DFT results

With PBEsol, we obtain for HfTaVN3 in P3m1 a volumetric mass density of 12.37 g/cm^3, an average distance from each atom to its closest neighbor of 2.144 Å, a lattice parameter a of 3.075 Å, a c-axis length of 7.413 Å and an avg. NN distance at the V site (6 neighbors) of 2.105 Å. Calculations on Bi2Sb2Se3Te3 in Pm, #6 with PET-MAD-S 1.6+D3(BJ) (machine-learned potential) yield a lowest zone-centre optic mode frequency (negative when imaginary) of 37.05 cm⁻¹. With PW91, we obtain for C4Ta3Ti in Pmmm, #47 (uniaxially strained by +1.5% along [010]) (remark: doubtful: the k-mesh, or the interpolation on it, may be too coarse) a DOS near EF (about ±0.2 eV) of 0.339 states/eV per atom. With PBEsol, we obtain for silver tantalate in R-3c, #167 a volumetric mass density of 9.347 g/cm^3, an average distance from each atom to its closest neighbor of 2.066 Å, a lattice parameter a of 5.480 Å, a c-axis length of 13.80 Å and an avg. NN distance at the Ag site (6 neighbors) of 2.592 Å. Experimentally, AgTaO3 (perovskite type) has a density of 9.244 g/cm³ (X-ray cell volume). Calculations on In2SbAs in P-4m2 (+3% uniaxial strain along [001]) with r²SCAN yield a lowest zone-centre optic mode frequency (negative when imaginary) of 38.15 cm⁻¹. With PBE, we obtain for a free-standing 2D crystal of ClGe2N (under an in-plane biaxial strain of +1%) an average distance from each atom to its closest neighbor of 2.134 Å, a thickness between the outermost atoms of 6.343 Å, a minimum first-shell coordination distance d_min of Cl of 2.499 Å and a d_max from Cl to its first coordination shell of 2.499 Å. Calculations on TiPtCuAl3 in Amm2 (at 1.5 GPa) with EAM (force field) (remark: doubtful: it relaxed to a cell whose proportions differ from the given one's by over 8%) yield a mean atomic volume of 15.1 Å3/atom. With PBEsol, we obtain for AlAs6Ga6Sb in Cm, #8 a mean atomic volume of 23.8 Å3/atom.